Calculated properties

| Formula | System | Theory | Remark | Result |
|---|---|---|---|---|
| amorphous form of In₂O₃ | O atom (bonded to 4 In; 2.71 Å from the defect) at interstitial H (charge -1; as H on metal; nearest metals In at 1.9 Å, In at 2.0 Å, In at 2.8 Å, In at 3.3 Å and In at 3.6 Å) | r2SCAN meta-GGA | not checked against measurements; a learned potential made the glass; usually not the lowest form at this charge; without the cell's charged background, about 0.2 eV higher per unit of positive charge; with the core hole its sign may differ | initial-state O 1s binding-energy shift (relative to its element's mean in the defect-free film) -0.22 eV; initial-state O 1s binding-energy shift (relative to the same atom without the defect) -0.28 eV |
| a single C adatom on Rh(110) | - | DFT (PBEsol) | - | distance to the nearest Rh atom (at its lowest site) 1.92 Å; height above the clean surface's outermost atom (at its lowest site) 0.19 Å; Bader charge (at its lowest site) -0.43 e; magnitude of its Hirshfeld spin moment (at its lowest site) 0.00 μB |